Calculated properties

HISS gives an oxygen divacancy (V_O–V_O) in alpha-quartz silica (overall spin moment 1 μB when the defect charge is +3, 0 μB when it is +2, metastable arrangement when it is +2) (remark: one charge is never the lowest (negative U); an unsure charge correction) a mass-weighted displacement ΔQ between the charge states (+3/+2) of 10.73 amu^½ Å and a largest displacement of an atom between the charge states (+3/+2) of 1.67 Å.
DFT-r2SCAN predicts that a Ga atom (neighbours O at 1.84, 1.85 and 1.92 Å; H at 1.55 Å; nearest metal Ga at 2.99 Å; 1.55 Å from the defect) at an O vacancy holding one H (charge -1; as H on metal; the missing O was bonded to 1 In, 1 Ga and 1 Zn; nearest metals Ga at 1.7 Å, In at 2.2 Å, Zn at 2.4 Å, Zn at 3.1 Å and Zn at 3.2 Å) in a-InGaZnO (In:Ga:Zn = 1:1:2) (remark: such values missed their lab check; a learned potential made the glass; it may ionize in a larger cell; metals trap two of the electrons, and in HSE06 such forms are almost never as stable as charge +1; the sign means little, as η is near 1) has a quadrupole coupling C_Q of ⁷¹Ga of -20.6 MHz and a field-gradient asymmetry η of 0.92.
binary-encounter-Bethe (BEB) theory on G0W0 levels//ωB97X-D3(BJ) predicts that gaseous BiBr3 (name: bismuth tribromide) (remark: not checked against measurements) has an electron-impact ionization rate coefficient (Maxwellian electrons, kT = 2 eV) of 6.8e-16 m³/s, an electron-impact ionization rate coefficient (Maxwellian electrons, kT = 3 eV) of 5.5e-15 m³/s, an electron-impact ionization rate coefficient (Maxwellian electrons, kT = 5 eV) of 3.3e-14 m³/s and an electron-impact ionization rate coefficient (Maxwellian electrons, kT = 10 eV) of 1.5e-13 m³/s.
PW6B95-D3(BJ)//ωB97X-D3(BJ) gives the reactant complex of the gas-phase protolysis Ru(acac)2(CO)2 + N2H4 → Ru(NH2NH)(acac)(CO)2 + Hacac (singlet; Hacac: acetylacetone (enol), acac: acetylacetonate) (remark: not checked against measurements) an enthalpy at 298 K relative to the separated reactants of -26.9 kJ/mol.
ωB97X-D3(BJ) predicts that the transition state of the gas-phase addition W((CH3)3CN)2(N(CH3)2)2 + SiH2Cl2 → W(SiH2ClNC(CH3)3)((CH3)3CN)(N(CH3)2)2Cl (on the S = 0 spin surface) has a Si-Cl distance (breaking bond) of 2.43 Å, a Si-Cl Mayer bond order (breaking bond) of 0.59, a W-Cl distance (forming bond) of 3.19 Å, a W-Cl Mayer bond order (forming bond) of 0.28, a Si-N distance (forming bond) of 1.79 Å and a Si-N Mayer bond order (forming bond) of 0.87.
DFT-PBEsol predicts that the band of the antisymmetric N-H stretch of weakly hydrogen-bonded NH2 bonded to Al (2 modes per cell) at the reacting site before the step N-H* + N-Hf(NH2)3* → (N)2Hf(NH2)2* + NH3 (earlier: HfCl4 binds at N-H and loses Cl as HCl, then NH3 replaces the grafted group's Cl with NH2, releasing HCl (three times)) on AlN(10-10), with one NH2 on each top Al and one H on each top N (0.9 nm² cell) (remark: another conformer than in r2SCAN+rVV10) has a mean length of the stretching bonds of 1.024 Å.
DFT-r2SCAN gives Mn on Ga's site next to Si on Ga's site in wurtzite GaN (P63mc) (charge +1, Cs symmetry, local vibrational mode: the 7th highest of 8, in a phonon gap) an angle of the motion from the c axis (for the defect's Si) of 32 degrees.
rev-vdW-DF2 predicts that the reaction H2* → 2 H* on Al-terminated Al3Ta(110) precovered with 17.2 Al per nm² (simulation cell of 1.4 nm² in the surface plane) (remark: this method missed its lab check on clean surfaces' barriers; a stray imaginary mode, so a lower structure may lie near) has an activation barrier from the adsorbed reactant of 1.14 eV.
r2SCAN+rVV10 predicts that the reaction Ga-O + HCl → Ga-Cl + H-O of one molecule with one Ga-O bond in Ga2O3 glass (state: product, site: one 1.84 Å bond selected for low TS energy, attacked Ga neighbours: 4 O, leaving O neighbours: 3 Ga, angles to the bond at O: 94°, 118°) (remark: a learned potential made the glass; other bonds change too; the molecule splits at another bond first; the attacked bond doesn't fully break) has a Bader charge of the attacked Ga of 1.94 e, a Bader charge of the leaving O of -1.32 e, a Bader charge of the molecule's Cl of -0.68 e and a Bader charge of the transferred H of 0.68 e.
r2SCAN+rVV10//rev-vdW-DF2 predicts that the reaction Cu(hfac)2* + O* → Cu(hfac)* + CF3C(O)2CHC(CF3)O* on Cu(111) (hfac: hexafluoroacetylacetonate) (remark: this method puts whole depositions too far uphill) has a reaction energy (each species adsorbed separately) of -0.22 eV.
ωB97X-D3(BJ) gives the first-order saddle point on the gas-phase ligand-exchange pathway from TiF4 + SiCl(CH3)3 to TiClF3 + SiF(CH3)3 (on the S = 0 spin surface) a Si-F distance (forming bond) of 1.93 Å and a Si-F Mayer bond order (forming bond) of 0.46.
DFT-r2SCAN gives P interstitial migration in NiSi (nickel monosilicide) (Pnma) (ground state P on an Si site with that Si atom ejected, highest saddle for diffusion in the (001) plane, P coordinated by 4 Ni and 2 Si, host Ni relaxed off lattice sites) a shortest P-Ni distance of 2.01 Å, a shortest P-Si distance of 2.16 Å and a distance of P from the nearest ideal Ni site (a vacated one) of 0.94 Å.
DD-r2SCAN gives the Ge-Pt pair (Ge_Si–Pt_Si) in silicon-I (total magnetic moment 0 μB for q = 0 and 1 μB for q = -1) (remark: the spin is unsure; the pair isn't bound at some charges; other motions may carry the capture; the carrier changes its orbital on the way; such barriers missed their lab check, and real ones can be far lower) a Marcus capture barrier (hole capture at charge -1) of 1.12 eV.
DFT-PBEsol predicts that α-In2Se3-type GaInS3 QL, atomic order S-Ga-S-In-S (bottom first) (fixed-lattice uniform reversal, polar form with bottom tetrahedral metal) (remark: not checked against measurements) has a switching barrier (from the polar form) of 453.16 meV per 5-atom cell and a switching barrier (back from the reversed form) of 12.65 meV per 5-atom cell.
ωB97M-V/SMD//B3LYP-D4 gives the second intermediate in the aqueous oxidation of the Si-Si bond of SiF3-SiH2F (a cluster model of silicon) by H2O2 (3 further explicit waters, etchant at 1 mol/L, multistep oxidation; at this point: with the bond whole) a Si-Si Wiberg bond order (bond to the leaving group) of 0.86, an intrinsic atomic orbital charge on the central Si of 1.57 e and an intrinsic atomic orbital charge on the leaving Si of 0.90 e.
DFT-r2SCAN gives an O-for-F substitution (O_F) in CaF2 (calcium fluoride) (Fm-3m) (total magnetic moment 0 μB for q = +1 and 1 μB for q = 0) (remark: one vibration describes it poorly; from an extrapolated curve; such barriers missed their lab check, and real ones can be far lower) a Marcus capture barrier (electron capture at charge +1) of 0.52 eV and a Marcus capture barrier (hole capture at charge 0) of 0.61 eV.
DD-PBE0 on HSE06 geometries gives the Ca-vacancy pair (Ca_Y–V_O) in C-type yttrium oxide (charge 0, spin 1/2, on the Y site with 6 O at a mean 2.28 Å, about C1 symmetry, nucleus: Y with 5 O at 2.20 to 2.31 Å, 4.24 Å from the atom with the most spin) (remark: the isotropic part lacks core polarization) an isotropic ⁸⁹Y hyperfine coupling a of -70.0 MHz and an axial ⁸⁹Y hyperfine coupling b (A∥ = a + 2b) of -4.77 MHz.
r2SCAN+rVV10 predicts that an unsupported 6-cation-layer (001) slab cleaved from ferroelectric o-Hf0.5Zr0.5O2 (Pca21) (polar axis c, Hf and Zr in alternate planes, 1×2 cell, with 2 × (OH⁻ added on the positive face and H⁺ added on the negative face), doped with 1 Y for Hf and 1 interstitial H per 53 Å² cell, dopants in the middle layers) (remark: not checked against measurements; sensitive to the arrangement of H; its sign can depend on which middle layer the dopants took) has a change on doping in the vacuum-level step (polarization's positive face minus polarization's negative face) of 0.20 eV.
B3LYP-D4/C-PCM with 12 explicit outer waters predicts that the [Ag(C2O4)(OH)]²⁻ anion in water (linear, singlet, ligand bound by 1 carboxyl O; ligand, in any protonation state: oxalate) has a mean bond length from Ag to the ligand's carboxyl O of 2.139 Å, a mean bond length from Ag to hydroxide of 2.104 Å, a number of hydrogen bonds donated to the outer waters of 0.00 and a number of hydrogen bonds accepted from the outer waters of 9.
DFT-HSE06 predicts that substitutional La on the Si site near the Si(001) surface covered with Si4O5N2 (1.5 Å into the amorphous Si4O5N2 from interface 2, at a site bonded to 1 N + 3 O, Fermi level at the VBM of Si, against double hcp La and Si) (remark: one site in one model; a hybrid's energy for a metal is a doubtful reference; not checked against measurements) has a formation energy (charge +1) of 0.87 eV, a formation energy (charge 0) of 0.59 eV and a formation energy (charge -1) of 1.06 eV.
PBEsol on HSE06 geometries predicts that the F-F pair (F_O–F_O) in rutile titanium dioxide (P42/mnm) (+1 charge state, S = 1/2, symmetry close to C1) (remark: this charge is never the stable one) has a net spin on all the F atoms of 0.00 electrons, a net spin on all the O atoms of 0.02 electrons and a net spin on all the Ti atoms of 0.98 electrons.
r2SCAN with a full core hole gives an O atom (neighbours Ga at 1.84 Å (which has 4 O), Zn at 1.98 Å (4 O), Zn at 2.00 Å (4 O)) in amorphous oxide of Ga and Zn in the atomic ratio 1:5 (melt-quench model no. 7, without defects, 1 eV smearing, energy calibration from the experimental ZnO peak position) (remark: not checked against measurements; a learned potential made the glass) a peak cross-section of the O K-edge absorption (1st of 2 peaks) of 1.12 Mb and a peak cross-section of the O K-edge absorption (2nd of 2 peaks) of 0.45 Mb.
PBEsol on HSE06 geometries gives a Co substitutional (Co_Ge) in diamond-cubic germanium (Fd-3m) (approximately trigonal (C_3v) centre, charge q = 0, spin state S = 1/2, lattice constants from experiment) (remark: another electronic state than HSE06's; may be spin-contaminated) a net spin on all the Co atoms of 0.92 electrons and a net spin on all the Ge atoms of 0.08 electrons.
harmonic transition-state theory on rev-vdW-DF2 predicts that CF3C(O)CC(CF)O* dissociation into CF3C(O)CCO* and CF* on Rh(100) (remark: this method missed its lab check on barriers) has a log10 of the forward rate constant in s⁻¹ (200 °C) of 4.9, a log10 of the forward rate constant in s⁻¹ (300 °C) of 6.5, a log10 of the forward rate constant in s⁻¹ (400 °C) of 7.6 and a log10 of the backward rate constant in s⁻¹ (300 °C, per site at unit coverages) of 0.6.
harmonic transition-state theory on RPBE//rev-vdW-DF2 predicts that the surface step HBr* + O* → OH* + Br* on tetragonal MoSi2(110) (mixed Mo/Si termination) has a log10 of the forward rate constant in s⁻¹ (200 °C, per site at unit coverages) of 9.9, a log10 of the forward rate constant in s⁻¹ (300 °C, per site at unit coverages) of 10.3, a log10 of the forward rate constant in s⁻¹ (400 °C, per site at unit coverages) of 10.6 and a log10 of the backward rate constant in s⁻¹ (300 °C, per site at unit coverages) of 4.0.
rev-vdW-DF2 predicts that the reaction W((CH3)3CN)2(N(CH3)2)2(g) + NH3(g) → W(s) + 5 HCN(g) + 7 CH4(g) (remark: this method missed its lab check, putting depositions too far uphill) has an electronic reaction energy of 5.95 eV, a reaction free energy with each gas at 1 bar (200 °C) of -2.06 eV, a reaction free energy with each gas at 1 bar (300 °C) of -3.53 eV and a reaction free energy with each gas at 1 bar (400 °C) of -4.99 eV.
optB88-vdW on rev-vdW-DF2 geometries predicts that an ordered monolayer of the thiol C10H5F17S (R-SH → RS* + ½ H2, R = 1H,1H,2H,2H-perfluorodecyl) on bare θ-TaN(0001), Ta termination (remark: not checked against measurements; the uncoated surface has a lower, rebuilt form; a small difference, which magnifies errors) has a reaction energy per added molecule (on going from 2.69 to 3.36 per nm², negative if favourable) of -3.9 eV and a reaction energy per added molecule (on going from 3.36 to 3.84 per nm², negative if favourable) of -4.5 eV.
PBE0-D3(BJ) on r2SCAN+rVV10 geometries predicts that the reaction P=O + HCl → P(Cl)-OH of one molecule with one P=O bond in phosphorus-doped oxide (PSG) with 1 P per 8 Si (Si32P4O74 cell) (average of 3 typical bonds) (remark: the same calculation in r2SCAN+rVV10 missed its lab check on reaction energies; the glass is a bond-switching model; many such bonds gave no path) has a reaction energy (from the free gas and the empty glass, negative if favourable) of 0.87 eV.
HSE06-D3(BJ)//r2SCAN+rVV10 predicts that the reaction O-H* + (O)2SiCl2* → (O)3SiCl* + HCl (later ligand exchange; following O-H* + SiCl4 → O-SiCl3* + HCl and then O-H* + O-SiCl3* → (O)2SiCl2* + HCl; the grafted Si is bonded to two O of the surface) on (0001) surface of α-Al2O3, hydroxylated with 15.3 bridging OH per nm² (periodic cell with a 1.37 nm² cross section) has a calculated gap of the thin slab with its surface states (before the step) of 6.18 eV, a highest occupied level of the slab (before the step, relative to vacuum) of -7.33 eV, a lowest unoccupied level of the slab (before the step, relative to vacuum) of -1.15 eV, a calculated gap of the thin slab with its surface states (after the step, with any gaseous product gone) of 6.12 eV, a highest occupied level of the slab (after the step, with any gaseous product gone, relative to vacuum) of -7.00 eV and a lowest unoccupied level of the slab (after the step, with any gaseous product gone, relative to vacuum) of -0.88 eV.
HSE06 on r2SCAN geometries predicts that an In atom (bonded to 6 O; 2.31 Å from the defect) at an O vacancy with one H 3.7 Å away (charge +1; as H on metal; the missing O was bonded to 3 In and 2 Zn; the metals nearest to the vacant site are Zn at 2.2 Å, In at 2.2 Å, In at 2.3 Å, In at 2.5 Å and Zn at 2.5 Å) in a-InGaZnO (In:Ga:Zn = 2:1:3) (remark: such values missed their lab check, which had only other elements; a learned potential made the glass) has a quadrupole coupling C_Q of ¹¹⁵In of -137 MHz.
optB86b-vdW predicts that a 6-layer stack of InSe in AbbA BccB CaaC AbbA BccB CaaC stacking (sites lettered from the bottom, anions in capitals) (remark: not checked against measurements; sensitive to the choice of valence shells) has an interlayer binding energy (per interface) of 18.84 meV/Å².
RPBE//r2SCAN+rVV10 predicts that the reaction Ta-N-H* + BCl3 → Ta-N-BCl2* + HCl (next cycle's ligand exchange; following N-H* + TaCl5 → N-TaCl4* + HCl and then N-TaCl4* + NH3 → N-TaCl3(NH2)* + HCl and then N-TaCl3(NH2)* + NH3 → N-TaCl2(NH2)2* + HCl and then N-TaCl2(NH2)2* + NH3 → N-TaCl(NH2)3* + HCl and then N-TaCl(NH2)3* + NH3 → N-Ta(NH2)4* + HCl; the grafted Ta is bonded to one NH of the surface) on NH2/NH-terminated β-Si3N4(0001) (6.0 and 6.0 nm⁻², respectively) (periodic cell with a 1.50 nm² cross section) (remark: r2SCAN+rVV10 missed its lab check on barriers) has an activation barrier (from the adsorbed state) of 0.95 eV, a transition-state energy (relative to the separated reactants) of -0.10 eV, a reverse barrier (from an intermediate) of 0.85 eV and an overall barrier (largest rise from any state to a later one, desorption included) of 0.95 eV.